[r2SCAN+rVV10] pristine W(110), In atom (in C2H6In; bonded to 2 C, and to 4 W of the surface) of the adsorbed product of the step InMe3 → InMe2* + Me*, coverage 0.88 per nm² (remark: the product may have lower forms): In-C bond distance = 2.19 angstrom, shortest adsorbate–surface In–W distance = 2.86 angstrom, longest In–W(surf) bond length = 3.33 angstrom, z coordinate relative to the highest non-hydrogen atom of the slab without adsorbate = 2.4 angstrom